Simulation summary

At the MS1 level, a neutral missing Ta atom in TaRhZn2 in P4mm (supercell size: 32 atoms, reference: pure elements) (remark: doubtful: it includes the strain energy of another functional's geometry) shows a formation enthalpy of 2.29 eV.
At the hybrid DFT (HSE06) level, the (100) surface of ScCoH3 in Cmcm (3.4 Å film) (remark: doubtful: it includes the strain energy of another functional's geometry) shows a surface energy σ of 1.07 J m⁻².
At the r2SCAN+rVV10 level, Ba at the Ca position in CaMgNi2In4 in Amm2 (1 out of 4) shows a substitution energy E_sub of 0.65 eV.
At the r2SCAN+D4+SOC level, I at the S position (site 2 of 3) in Cd5S3Te2 in R3m (1 out of 12) (remark: doubtful: it includes the strain energy of another functional's geometry) shows a substitution energy E_sub of 1.12 eV.
According to hybrid DFT (HSE06), N at the Si position in barium disilicide in P4332 (12.5% N-doped) has a calculated largest gap near E_F of 0.251 eV and a calculated highest occupied to lowest unoccupied eigenvalue gap of 0.000 eV. As measured, undoped BaSi2 (Pnma) has a band gap of 1.3 eV.
At the r2SCAN+D3(BJ) level, a 2D sheet of HfPt4S4Se6 in C2/m (2 monolayers) shows an electron affinity χ of 4.80 eV.
At the r2SCAN-L level, Re at the Ir position in L10 NbIr (1 out of 16) shows an electronic DOS in a window of about ±0.4 eV centered on the Fermi energy of 0.872 states/eV per atom.
At the PET-OMAD-S (machine-learned potential) level, Hf2Ta2C3 in R3m shows an enthalpy of formation of -0.76 eV/atom.
At the DFT (PBEsol) level, Na at the Li position in Li2Sn2Se3 in P-1 (1 out of 10) shows a substitution energy E_sub of 0.63 eV.
At the DFT (r2SCAN) level, Hf3TiP4 in P3m1 shows an enthalpy of formation of -1.40 eV/atom.
According to DFT (r2SCAN), Mn2FeSn3 in Cmmm has an electronic DOS in a window of about ±0.4 eV centered on the Fermi energy of 0.547 states/eV per atom, a spin polarization near E_F of -11.49 % and a maximum atom-resolved spin moment of 3.433 μB.
At the hybrid DFT (HSE06) level, a thin film exposing the (100) face of MoRu2Ni (thickness ≈ 8 Å, indexed as {11-20} in the underlying hexagonal cell, Cu substituted for the outermost Ni) shows an electronic DOS in a window of about ±0.2 eV centered on the Fermi energy of 0.735 states/eV per atom.